thortveitite-type Sc2Ge2O7 (C2/m) by HSEsol -> theoretical E_gap 6.16 eV
A15 Ti3Ir, uniaxially strained by +1% along [001] by DFT (PBEsol) -> near-Fermi-level density of states (DOS, window half-width ≈ 0.2 eV) 1.341 states/eV per atom, E_strain 0.234 meV atom⁻¹, applied uniaxial stress (σ > 0 for tension) 0.586 GPa
VMn3Se6 (R-3, no. 148), +1.6% biaxial strain parallel to (0001), zero out-of-plane strain by DFT (PBEsol) -> near-Fermi-level density of states (DOS, window half-width ≈ 0.2 eV) 0.734 states/eV per atom, spin polarization near the Fermi level -2.85 %, maximum site-projected spin moment 3.114 μB, E_strain 2.717 meV atom⁻¹, average in-plane stress (tensile positive) 1.607 GPa
Ca2TiSe4 (Cmmm, no. 65) by evGW@r²SCAN -> theoretical smallest valence-to-conduction band gap at the same k-point 2.253 eV, median photon energy of the optical transitions 6.070 eV
Ta3Si4Ge2 (C2) by hybrid DFT (HSE06) -> theoretical E_gap 0.00 eV
Pt4CoAl5 (P4/mmm, no. 123) by DFT (PBEsol) -> near-Fermi-level density of states (DOS, window half-width ≈ 0.2 eV) 0.418 states/eV per atom, spin polarization near the Fermi level 1.95 %, maximum site-projected spin moment 0.537 μB
Fe6Co (R-3m), at 1.5 GPa by HSEsol -> near-Fermi-level density of states (DOS, window half-width ≈ 0.2 eV) 0.435 states/eV per atom, spin polarization near the Fermi level -57.12 %, maximum site-projected spin moment 2.994 μB
MgLaYAl (P4/nmm) by optB88-vdW -> near-Fermi-level density of states (DOS, window half-width ≈ 0.4 eV) 0.791 states/eV per atom
Ag2ZnSiSe2Te2 (C2, no. 5), under uniaxial strain of +2% in the [100] direction, other dimensions fixed by DFT (PBEsol) (remark: doubtful: the gap is so narrow that the bands may be inverted) -> m_e* 0.05 m_e
InAl3N2As2 (R3m) by GAM -> average volume per atom 18.3 Å³/atom
hemusite (Cu6SnMoS8), under 6 GPa pressure by DFT (r2SCAN) -> m_e* 2.42 m_e
Fe2OsB3 (R32) by PET-OMat-S (machine-learned potential) -> C44 187.3 GPa, isotropic Poisson ratio (VRH) 0.273, longitudinal sound speed in the polycrystalline material 7.031 km s⁻¹, transverse wave speed c_T in a polycrystalline solid 3.928 km s⁻¹, θ_D from elastic constants 625.8 K